[PET-OMAD-S (machine-learned potential)] monoclinic Cs2CaCu2S4 in C2/m: heat of formation = -0.99 eV atom⁻¹
[GGA-PBEsol] Sr2LaTaO6 in C2/m, -2% biaxial strain in the (001) plane: conduction-band effective mass = 0.73 m0
[GGA-PBEsol] triclinic ordered Ir2Te1.25S1.75 in P1, +1.2% equibiaxial strain in (001): V/N = 18.7 Å^3/atom
[r²SCAN] hexagonal HfNiGe in P-62m: near-Fermi-level density of states (DOS, window half-width ≈ 0.2 eV) = 0.415 states/eV per atom, ΔE relative to Pnma = 56.85 meV per atom